DFT results

We ran a mean-field microkinetic model on RPBE//rev-vdW-DF2 (worse than guessing on published processes) on Ir(111) surface under thermal ALD of Ir with IrCl3, NH3 and H2 supplied in turn (doses: 10 Pa for 2 s then 100 Pa for 10 s then 100 Pa for 10 s, with 5 s purges) (remark: this model missed its lab check) and found that its bottom of the ALD process temperature window, scan of 50–400 °C is 200 °C and its upper bound of the ALD temperature window, 50–400 °C scan is 225 °C.
We ran a mean-field microkinetic model on optB88-vdW//rev-vdW-DF2 (worse than guessing on published processes) on Rh(111) surface under thermal ALD of Rh with Rh(CH2CHCH2)(CO)2, O2 and NH3 supplied in turn (doses: 10 Pa for 2 s then 100 Pa for 10 s then 100 Pa for 10 s, with 5 s purges) (remark: this model missed its lab check; depends on steps whose barriers are unknown; the model has no sink for the precursor's carbon, so any that stays limits growth; near this end, the cycles swing, perhaps falsely, and their mean is taken) and found that its bottom of the ALD process temperature window, scan of 50–400 °C is 150 °C.
When thermal ALD of Ru on Ru(10-15) from alternating pulses of (EtCp)2Ru and O3 (doses: 10 Pa for 2 s then 100 Pa for 10 s, with 5 s purges) is calculated with a mean-field microkinetic model on rev-vdW-DF2 (worse than guessing on published processes) (remark: this model missed its lab check; every site acts as a step edge in the model; the precursor already loosens a ligand as it lands; the model has no sink for the precursor's carbon, so any that stays limits growth; saturation is unsure, as dense layers rebuild the surface; rests on which adsorbates are assumed to crowd each other; the precursor may go on decomposing, so the real window may end far lower; the film may be impure), the bottom of the ALD process temperature window, scan of 50–400 °C is 175 °C.